Computed values

Calculations on the band of the Si-N stretch of NH2 bonded to Si (mixed with the motion of the slab's own bonds; one mode per cell) at the reacting site after the step N-H* + HfCp(NMe2)3 → N-Hf(C5H5)(NMe2)2* + HNMe2 on β-Si3N4(0001) (NH2: 6.0 nm⁻², NH: 6.0 nm⁻²) (simulation cell of 1.5 nm²) with r2SCAN+rVV10 (remark: the product may have lower forms) yield a mean length of the stretching bonds of 1.721 Å, a Cartesian force constant between the bond's two atoms (along the bond) of 20.6 eV/Å² and a share of the named motion in the band of 48 %.
Calculations on C substituting for O (C_O) in cubic yttrium oxide (under the most favourable growth conditions for the dopant, Δμ_C = -0.22 eV and Δμ_O = -5.88 eV relative to the elemental phases) with r2SCAN with HSE06 band edges (remark: not checked against measurements) yield a formation energy with Fermi level in mid gap of 3.25 eV.
Calculations on a Ga atom (bonded to 5 O; 3.72 Å from the defect) at interstitial H (charge -1; as H on metal; nearest metals Zn at 1.6 Å, Zn at 1.7 Å, In at 2.3 Å, Ga at 3.3 Å and Zn at 3.5 Å) in a-InGaZnO4 (low density, 5.53 g/cc) with r2SCAN meta-GGA (remark: such values missed their lab check; a learned potential made the glass; usually not the lowest form at this charge) yield a quadrupole coupling C_Q of ⁷¹Ga of -19.3 MHz and a field-gradient asymmetry η of 0.62.
With r2SCAN meta-GGA, we obtain for wurtzite Al0.75Sc0.25N:Hf with 6.25% cation-site substitution and 2.08% of cation sites vacant for charge compensation ((0001) growth plane, +1% biaxial strain, disorder represented by a single quasi-random Al32Sc12Hf3N48 supercell) (remark: not checked against measurements) a static permittivity perpendicular to c (at fixed strain) of 9.63 and a static permittivity along c (at fixed strain) of 15.63.